Calculated properties

Formula & System & Theory & Remark & C_Q(¹⁷O) [MHz] & η (EFG) \\
\hline
low-density non-crystalline InGaZnO$_4$ (mass density 5.53 g/cm³) & O atom (bonded to 2 Ga and 1 Zn; 2.57 Å from the defect) at an O vacancy holding two H (charge +2; as one H on metal and a hydroxyl; the missing O was bonded to 1 Ga and 2 Zn; nearest metals Ga at 2.1 Å, Zn at 2.2 Å, Zn at 2.5 Å, Zn at 3.3 Å and Ga at 3.9 Å) & DFT-r2SCAN & such values missed their lab check; a learned potential made the glass & 5.41 & 0.52 \\